Simulation summary

r2SCAN gives PbNb₈O₁₄ (space group Pbam) a D_calc of 6.86 g cm⁻³, a decomposition energy ΔEd (compound minus competing phases) of 17 meV per atom and a cohesive energy per atom of 6.65 eV per atom.